Formula & Symmetry & Case & Functional & Result \\
\hline
ordered Hf0.5Zr0.5VS4 & P2/m, monoclinic & - & PBE+D3(BJ) & shortest distance from V to its first shell of neighbours 2.389 Å; longest distance from V to its first shell of neighbours 2.400 Å \\
TiSiC2 & P3m1 & +1.5% biaxial strain in the (0001) plane & optB88-vdW & calculated smallest direct gap 1.423 eV \\
SiC & P3m1, trigonal & +3.38% shear strain between [0001] and [1-100] & LDA & energy relative to the unstrained cell 6.004 meV/atom; shear stress 5.594 GPa \\
SnC9Si6 & P3m1, trigonal & - & GFN1-xTB (tight binding) & volume 10.8 Å³/atom \\